Computed values

A (010)-oriented surface of ScZr4In [Cmmm] (film 7.1 angstroms in thickness) was studied in LDA, where its density of states within about 0.2 eV of the Fermi level equals 1.862 states/eV per atom.